DFT results

## bare Mo(110), surface Mo atom (bonded to 10 Mo, and to C of the adsorbate; level with the adsorbate-free surface's top heavy atom; one of 2 alike) beside the adsorbed product of the step InMe3 → InMe2* + Me*, coverage 0.89 per nm²
r2SCAN on r2SCAN+rVV10 geometries results
remark: the product may have lower forms
Bader atomic charge q(Mo) in the electronic ground state: 0.18 e
QTAIM charge of Mo in the presence of the core hole, including the hole's charge: -0.27 e
initial-state ΔBE(Mo 3d5/2) range across like atoms (max − min): 0.08 eV